Cu2Ni (space group Fm-3m)
functional: PET-OMat-S (machine-learned potential)
cell volume per atom: 13.6 Å^3/atom